Calculated properties

[hybrid DFT (HSE06)] InB4NAs4 (R3m): calculated E_g (direct) = 0.999 eV